Simulation summary

Calculations on aqueous-phase [Cr(SO₄)₂(H₂O)₄]− (octahedral, quartet, ligand bound by 2 sulfuryl O; ligand, in any protonation state: sulfate) with B3LYP-D4/C-PCM with 12 explicit outer waters yield a mean bond length from Cr to the ligand's sulfuryl O of 1.957 Å, a mean bond length from Cr to water of 2.009 Å, a number of hydrogen bonds donated to the outer waters of 5 and a number of hydrogen bonds accepted from the outer waters of 8.